trigonal LaYPd$_5$Zn$_5$ (P3m1) by PBE => DOS near E$_F$ (about ±0.4 eV) 0.417 states/eV per atom
WReMoS6, sheet by PBEsol => DOS near E$_F$ (about ±0.4 eV) 0.476 states/eV per atom
FeCo5 (P-6m2), Al substituting for Co (site 2 of 3), 20% Al by WC => DOS near E$_F$ (about ±0.4 eV) 1.112 states/eV per atom, near-E$_F$ spin polarization -24.18 %, total spin moment per cell 7.317 Bohr magnetons, max. atomic spin moment m$_s$ 2.275 Bohr magnetons
monoclinic Ti$_4$CoIrNi$_2$Si$_4$ (Pm) by revPBE => DOS near E$_F$ (about ±0.4 eV) 0.702 states/eV per atom
tetragonal TaSi$_5$Ge$_6$ (P$\bar{4}$m2), neutral Ta$_{i}$, calculated in a cell of 24 atoms by GFN1-xTB (tight binding) => DOS near E$_F$ (about ±0.4 eV) 0.533 states/eV per atom
hexagonal WVSe$_2$Te$_2$ (P$\bar{6}$m2), I$_{Te}$, site fraction 1/8 by rVV10 => DOS near E$_F$ (about ±0.4 eV) 0.316 states/eV per atom, near-E$_F$ spin polarization -35.46 %, total spin moment per cell 2.996 Bohr magnetons, max. atomic spin moment m$_s$ 0.713 Bohr magnetons
monoclinic Pt$_3$TeS$_3$Se$_2$ (Cm), neutral V$_{Se}$ (site 2 of 2), calculated in a cell of 27 atoms by PBE => DOS near E$_F$ (about ±0.4 eV) 0.287 states/eV per atom
tetragonal WSi$_2$ (I4/mmm), Sn$_{Si}$, 10% Sn doping, +2% biaxial strain in the (001) plane by PBEsol => DOS near E$_F$ (about ±0.4 eV) 0.139 states/eV per atom